{"formula": "In12ZnEuSe7S7", "sg": "P3, trigonal", "xc": "r2SCAN+rVV10", "calculated band gap [eV]": 0.27}
{"formula": "In3CuSe5", "sg": "P1, triclinic", "experiment": "In3CuSe5 (ordered vacancy compound): band gap 1.21 eV", "xc": "r2SCAN+rVV10", "calculated band gap [eV]": 0.55}